Simulation summary

Q: What does DFT-r2SCAN give for Pu2Pt in Pnma?
A: The electronic density of states near the Fermi level (within about 0.4 eV) is 2.061 states/eV per atom, the spin polarisation near the Fermi level is 70.92 % and the maximum local spin moment is 5.515 μ_B.

Task: estimate the r²SCAN-L result for a neutral Ag vacancy in Ta2AgAl3 in P63/mmc (36-atom cell).
Answer: electronic density of states near the Fermi level (within about 0.4 eV) 0.297 states/eV per atom